Crystal & Symmetry & Theory & Result \\
\hline
Zr15WO9N16 & R3 & r²SCAN & calculated direct gap E$_g$^dir 2.35 eV \\
Sr$_4$W$_3$S$_7$ & Fm-3m, No. 225 & HSE06 & calculated direct gap E$_g$^dir 1.86 eV; calculated band gap including spin-orbit coupling 1.66 eV \\
In$_2$Ga$_4$SeS$_5$ & Cc, No. 9 & HSE06 & calculated direct gap E$_g$^dir 2.21 eV; calculated band gap including spin-orbit coupling 2.20 eV \\
CuGa$_4$As$_3$S$_2$ & I-4m2, No. 119 & HSE06 & calculated direct gap E$_g$^dir 1.17 eV; calculated band gap including spin-orbit coupling 1.12 eV \\
Sc$_6$IrO$_{12}$ & R-3, No. 148 & r²SCAN & calculated direct gap E$_g$^dir 0.97 eV \\
HfTi$_2$O$_6$ & I4$_1$/amd, No. 141 & HSE06 & calculated direct gap E$_g$^dir 3.85 eV; volumetric mass density 5.60 g cm⁻³; decomposition energy ΔE$_d$ (compound minus competing phases) 29 meV per atom \\
germanium disulfide & P-3m1, No. 164 & HSE06 & calculated direct gap E$_g$^dir 1.73 eV \\
Na$_2$BaCu$_2$Mo$_3$O$_{12}$ & I4$_1$/acd, No. 142 & HSE06 & calculated direct gap E$_g$^dir 2.49 eV; calculated band gap including spin-orbit coupling 2.47 eV \\
rock-salt MgS & Fm-3m & r²SCAN & calculated direct gap E$_g$^dir 4.66 eV \\
Hg$_9$Cd$_9$Zn$_2$Te$_4$S$_{16}$ & P2, No. 3 & HSE06 & calculated direct gap E$_g$^dir 0.99 eV; calculated band gap including spin-orbit coupling 0.87 eV \\
copper(I) tetracyanoborate & P-43m, No. 215 & HSE06 & calculated direct gap E$_g$^dir 5.00 eV \\
Al1 In1 O6 W1 & P321, no. 150 & HSE06 & calculated direct gap E$_g$^dir 4.20 eV \\
gallium arsenate & P2/c, No. 13 & HSE06 & calculated direct gap E$_g$^dir 5.39 eV; calculated band gap including spin-orbit coupling 5.33 eV \\
BiAsSe$_3$ & P2$_1$/c, No. 14 & HSE06 & calculated direct gap E$_g$^dir 1.27 eV; calculated band gap including spin-orbit coupling 0.89 eV \\
La$_3$Y$_2$Al$_3$O$_{12}$ & Ia-3d, No. 230 & PBEsol & calculated direct gap E$_g$^dir 3.54 eV \\
monoclinic barium bismuthate & C2/m, No. 12 & HSE06 & calculated direct gap E$_g$^dir 1.77 eV \\